Simulation summary

## NbKTe2 (P63/mmc)
r²SCAN+rVV10 results
density: 5.77 g/cm³
energy above competing phases: 29 meV/atom
cohesive energy: 3.97 eV/atom

## YGeTe (P-3m1)
r²SCAN+rVV10 results
density: 5.58 g/cm³
cohesive energy: 4.61 eV/atom
states at Fermi level: 0.191 per eV per atom

## KSr7Bi3Te3 (R3)
r²SCAN+rVV10 results
density: 5.43 g/cm³
energy above competing phases: 26 meV/atom
cohesive energy: 3.57 eV/atom

## Y3CsTe4 (R-3m)
r²SCAN+rVV10 results
density: 5.55 g/cm³
energy above competing phases: 15 meV/atom
cohesive energy: 4.59 eV/atom
states at Fermi level: 0.29 per eV per atom